Simulation summary

We ran PBE+U on Li4Ni3TeO8 (R-3m) and found that its a-axis length is 6.028 Å and its unit-cell parameter c is 14.53 Å.
When C2 Ta1 W1 (P3m1, trigonal) is calculated with PBE, the a-axis length is 3.310 Å, the unit-cell parameter c is 5.702 Å, the mass per unit volume is 11.93 g/cc, the average nearest-neighbor distance is 2.040 Å, the min. C–1NN distance is 2.006 Å and the first-shell C bond distance (max.) is 2.087 Å.
When Ta5VB4 (P-3m1) is calculated with PBE, the a-axis length is 3.198 Å and the unit-cell parameter c is 30.03 Å.
We ran PBEsol on 2H-CuAlO2 (at 8 GPa) and found that its a-axis length is 2.800 Å, its unit-cell parameter c is 11.21 Å, its mass per unit volume is 5.346 g/cc, its average nearest-neighbor distance is 1.848 Å, its min. Al–1NN distance is 1.883 Å and its first-shell Al bond distance (max.) is 1.883 Å. When CuAlO2 (delafossite, 2H, P63/mmc) at ambient pressure is measured, a = 2.863, c = 11.314 Å. When CuAlO2 (delafossite, R-3m) at ambient pressure is measured, the density is 5.06 g/cm³.
When Cl1 H1 Na2 (R-3m, rhombohedral) (-2.4% biaxial strain in the (0001) plane) is calculated with PBEsol, the a-axis length is 3.632 Å, the unit-cell parameter c is 18.56 Å, the mass per unit volume is 1.936 g/cc, the average nearest-neighbor distance is 2.555 Å, the min. H–1NN distance is 2.500 Å and the first-shell H bond distance (max.) is 2.500 Å.
We ran r2SCAN on cubic SbK3 and found that its a-axis length is 8.459 Å, its mass per unit volume is 2.624 g/cc and its average nearest-neighbor distance is 3.663 Å. When SbK3 (Fm-3m) is measured, a = 8.493 Å (cubic, BiF3 type) and the density is 2.59 g/cm³ (cubic, X-ray density).
When Hf1 O6 Sn2 Ti1 (I4mm, tetragonal) (at 8 GPa) is calculated with PBEsol, the a-axis length is 5.530 Å, the unit-cell parameter c is 8.155 Å, the mass per unit volume is 7.455 g/cc, the average nearest-neighbor distance is 2.000 Å, the min. O–1NN distance is 1.800 Å and the first-shell O bond distance (max.) is 2.045 Å.
When Ge1 Se2 Sn1 (R-3m, rhombohedral) (-2.4% biaxial strain in the (0001) plane) is calculated with PBE, the a-axis length is 4.040 Å, the unit-cell parameter c is 20.82 Å, the mass per unit volume is 5.912 g/cc, the average nearest-neighbor distance is 2.871 Å, the min. Sn–1NN distance is 2.985 Å and the first-shell Sn bond distance (max.) is 2.985 Å.